trigonal Cd2HgSe2Te(11-20) in P3m1, d_slab = 4.4 Å
functional: r2SCAN+D3(BJ)
electron affinity: 3.63 eV